molybdenum nickel phosphide (MoNiP8) [#163] was studied in r²SCAN, where its density equals 4.53 g/cm³, its energy above competing phases equals 17 meV/atom, its cohesive energy equals 4.05 eV/atom and its states at Fermi level equals 0.14 per eV per atom.

Cl1 H2 Si1 Tl1 [#11] was studied in r²SCAN, where its electronic permittivity by r2SCAN equals 3.96.

MgPt2ZnSn2 [P-4m2] was studied in PBEsol, where its density equals 9.95 g/cm³ and its states at Fermi level equals 0.39 per eV per atom.

thallium zinc chloride (Tl4ZnCl6) [#167] was studied in r²SCAN, where its formation energy equals -1.23 eV/atom.